1. an NbOI2-type monolayer of NbOClBr (Cl and Br on alternate bridges, with the metals paired across Cl), in a form that is antipolar, with alternate rows of cells reversed, on the polar form's lattice: DFT-r2SCAN (remark: not checked against measurements) E_tot − E_tot(polar) 0.8 meV per 8-atom cell